Zn2CdMgTe4(11-20) slab (space group P3m1, No. 156), 8.8 Å thick film; DFT-HSE06; specific surface energy: 0.22 J m⁻²
Cs2GeF2Cl4(100) slab (space group I4/mmm, No. 139), 14.0 Å thick film; HSEsol+SOC; CBM depth below vacuum: 3.02 eV
RhLa2Si3 (space group P6/mmm, No. 191), neutral Si self-interstitial (Si_i), 24-atom host supercell; DFT-r2SCAN; mean density of states in a window of roughly ±0.4 eV centred on E_F: 0.363 states/eV per atom
Zr3Al4O12 (space group R-3, No. 148); DFT-PBEsol; volume: 10.5 Å^3/atom
CaCo2B2N (space group I4/mmm), (100) surface, 3.4 Å film; PBEsol+SOC; total magnetic moment per atom: 0.26 μB per atom
AgAlS2 (silver thioaluminate) (space group P3m1, No. 156), Te-on-Al substitution (Te_Al), 11.1% Te doping; DFT-HSE06 (remark: doubtful: this method may have relaxed the cell to another structure than the given one); computed largest energy gap near the Fermi level: 2.206 eV; vs observed: undoped AgAlS2 (chalcopyrite, I-42d): band gap = 3.13 eV
Mg2MnCl6, S substituting for Cl (next to 1 Mg and 2 Mn) in a sheet, 1 in 18; r2SCAN+rVV10; computed largest energy gap near the Fermi level: 1.958 eV
Ag7ZnLa2 (space group Amm2, No. 38); DFT-PBEsol; formation enthalpy: -0.14 eV atom⁻¹
BaOs4Sb12 (space group Im-3), neutral Os vacancy, 34-atom cell; DFT-r2SCAN; average nearest-neighbor outward relaxation at the defect site: 0.039 angstrom; maximum host-atom displacement Δr_max: 0.085 angstrom
Al5GaPAs5 (space group R3, No. 146), neutral As monovacancy (V_As) (site 3 of 3), 24-atom host supercell; LAK; cell spin magnetic moment: 1 μB; maximum site-projected spin moment: 0.201 μB
InCu4Mg (space group F-43m, No. 216), Fe-on-Cu substitution (Fe_Cu), substituted fraction x = 1/16; DFT-r2SCAN; mean density of states in a window of roughly ±0.4 eV centred on E_F: 0.406 states/eV per atom; spin polarization around the Fermi energy: -4.88 %; cell spin magnetic moment: 2.833 μB; maximum site-projected spin moment: 2.977 μB
KBr3 (potassium tribromide) (space group R-3m, No. 166), neutral Br monovacancy (V_Br) (4-fold site), 32-atom host supercell; r2SCAN+D4; cell spin magnetic moment: 1 μB; maximum site-projected spin moment: 0.427 μB